DFT-PBEsol gives trigonal ZrNbN2 in P3m1 (+2.25% shear strain between [0001] and [1-100]) an average nearest-neighbor distance ⟨dNN⟩ of 2.034 Å, a minimum distance from N to its nearest neighbors of 1.987 Å and a maximum first-shell N–neighbour separation r_max of 2.136 Å.

DFT-PBEsol gives half-Heusler BiPtY (+1.6% uniaxial strain along [001], other dimensions held) an average nearest-neighbor distance ⟨dNN⟩ of 2.894 Å, a minimum distance from Pt to its nearest neighbors of 2.894 Å and a maximum first-shell Pt–neighbour separation r_max of 2.894 Å.

DFT-PBEsol predicts that tetragonal Mo4YN5 in P4/mmm (+3% uniaxial strain along [001], other dimensions held) has an average nearest-neighbor distance ⟨dNN⟩ of 1.952 Å, a minimum distance from Mo to its nearest neighbors of 1.903 Å and a maximum first-shell Mo–neighbour separation r_max of 1.947 Å.

DFT-PBEsol predicts that FeCoGa2 in P4/mmm (on the lattice of FePtGa2) has an average nearest-neighbor distance ⟨dNN⟩ of 2.562 Å and a mean Co-site bond distance (CN = 14) of 2.732 Å.

DFT-r2SCAN gives tetragonal WCaBa2O6 in I4/m (-4.5% biaxial strain in the (110) plane, other dimensions held) an average nearest-neighbor distance ⟨dNN⟩ of 2.087 Å, a minimum distance from Ca to its nearest neighbors of 2.155 Å and a maximum first-shell Ca–neighbour separation r_max of 2.288 Å.

DFT-PBEsol gives orthorhombic ordered Ge0.125Si0.875 in Amm2 (+1% biaxial strain in the (100) plane, other dimensions held) an average nearest-neighbor distance ⟨dNN⟩ of 2.376 Å, a minimum distance from Si to its nearest neighbors of 2.369 Å and a maximum first-shell Si–neighbour separation r_max of 2.416 Å.

DFT-PBE predicts that rhombohedral ordered Mg0.4Zn0.6S0.8Se0.2 in R3m (+4.5% uniaxial strain along [11-20], other dimensions held) has an average nearest-neighbor distance ⟨dNN⟩ of 2.421 Å, a minimum distance from S to its nearest neighbors of 2.374 Å and a maximum first-shell S–neighbour separation r_max of 2.493 Å.

DFT (LDA) predicts that 4H-Cu in P6_3/mmc (+1.5% uniaxial strain along [11-20], other dimensions held) has an average nearest-neighbor distance ⟨dNN⟩ of 2.491 Å, a minimum distance from Cu to its nearest neighbors of 2.491 Å and a maximum first-shell Cu–neighbour separation r_max of 2.526 Å.

DFT-PBE predicts that MgCdSn2O6 in R3 (+3.6% shear strain between [11-20] and [0001]) has an average nearest-neighbor distance ⟨dNN⟩ of 2.089 Å, a minimum distance from Sn to its nearest neighbors of 2.063 Å and a maximum first-shell Sn–neighbour separation r_max of 2.164 Å.

DFT-PBEsol predicts that rhombohedral PtLa2GeO6 in R-3 (on the lattice of La2PtSiO6) has an average nearest-neighbor distance ⟨dNN⟩ of 2.012 Å and a mean Ge-site bond distance (CN = 6) of 1.894 Å.

DFT-r2SCAN predicts that tetragonal Cu2CaO2 in I4_1/amd (+1.6% uniaxial strain along [110], other dimensions held) has an average nearest-neighbor distance ⟨dNN⟩ of 1.936 Å, a minimum distance from Ca to its nearest neighbors of 2.286 Å and a maximum first-shell Ca–neighbour separation r_max of 2.286 Å.

PBE+D3(BJ) gives trigonal ReMo2WS8 in P3m1 (+2% biaxial strain in the (0001) plane, other dimensions held) an average nearest-neighbor distance ⟨dNN⟩ of 2.410 Å, a minimum distance from Re to its nearest neighbors of 2.389 Å and a maximum first-shell Re–neighbour separation r_max of 2.391 Å.

DFT-PBEsol predicts that monoclinic Cu7InO4 in C2/m (+2.25% biaxial strain in the (001) plane, other dimensions held) has an average nearest-neighbor distance ⟨dNN⟩ of 1.900 Å, a minimum distance from Cu to its nearest neighbors of 1.822 Å and a maximum first-shell Cu–neighbour separation r_max of 1.870 Å.

DFT-r2SCAN predicts that PbSi3C2Ge2 in Cmm2 (-3% uniaxial strain along [001], other dimensions held) has an average nearest-neighbor distance ⟨dNN⟩ of 2.091 Å, a minimum distance from Pb to its nearest neighbors of 2.479 Å and a maximum first-shell Pb–neighbour separation r_max of 2.652 Å.

DFT-r2SCAN predicts that orthorhombic NbHf2VC4 in Pmmm (-3% biaxial strain in the (001) plane, other dimensions held) has an average nearest-neighbor distance ⟨dNN⟩ of 2.172 Å, a minimum distance from V to its nearest neighbors of 2.172 Å and a maximum first-shell V–neighbour separation r_max of 2.175 Å.

DFT-PBEsol gives an ultrathin sheet of LaNdCl4 an average nearest-neighbor distance ⟨dNN⟩ of 2.949 Å, a thickness excluding van der Waals radii of 3.177 Å, an a-axis length of 3.509 Å, a unit-cell parameter b of 7.045 Å and a mean Cl-site bond distance (CN = 9) of 3.227 Å.

DFT-PBE predicts that orthorhombic TaSi3C3Sn in Pmm2 (on the lattice of GeSi3C3Sn) has an average nearest-neighbor distance ⟨dNN⟩ of 2.013 Å and a mean Ta-site bond distance (CN = 4) of 2.694 Å.

DFT-PBE predicts that an ultrathin sheet of CrHg2O4 (on the lattice of Hg2MoO4) (remark: doubtful) has an average nearest-neighbor distance ⟨dNN⟩ of 1.804 Å, a thickness excluding van der Waals radii of 5.458 Å and a mean Cr-site bond distance (CN = 4) of 1.673 Å.

DFT-PBE gives rhombohedral GeSi6 in R3m (+1.5% shear strain between [11-20] and [1-100]) an average nearest-neighbor distance ⟨dNN⟩ of 2.372 Å, a minimum distance from Ge to its nearest neighbors of 2.389 Å and a maximum first-shell Ge–neighbour separation r_max of 2.425 Å.

DFT-PBEsol gives orthorhombic Ni4La3Si4 in Immm (+1% biaxial strain in the (001) plane, other dimensions held) an average nearest-neighbor distance ⟨dNN⟩ of 2.555 Å, a minimum distance from Ni to its nearest neighbors of 2.343 Å and a maximum first-shell Ni–neighbour separation r_max of 2.370 Å.

PBE+D3(BJ) gives monoclinic ordered Hf0.5Zr0.5I2Cl2 in P2 (on the lattice of HfZrBr4Cl4) an average nearest-neighbor distance ⟨dNN⟩ of 2.548 Å and a mean distance between the I site and its first-shell neighbors of 2.818 Å.

DFT-r2SCAN predicts that stannite-type SnCdCu2Se4 (+3% uniaxial strain along [110], other dimensions held) has an average nearest-neighbor distance ⟨dNN⟩ of 2.496 Å, a minimum distance from Sn to its nearest neighbors of 2.596 Å and a maximum first-shell Sn–neighbour separation r_max of 2.609 Å.

DFT-PBE gives rhombohedral ordered Mg0.2Zn0.8S in R3m (+1.5% biaxial strain in the (0001) plane, other dimensions held) an average nearest-neighbor distance ⟨dNN⟩ of 2.383 Å, a minimum distance from Mg to its nearest neighbors of 2.435 Å and a maximum first-shell Mg–neighbour separation r_max of 2.485 Å.

DFT-PBEsol gives Y2Cr2O3S3 in P-4m2 (on the lattice of Y2Ti2O3S3) an average nearest-neighbor distance ⟨dNN⟩ of 2.187 Å and a mean Cr-site bond distance (CN = 5) of 2.091 Å.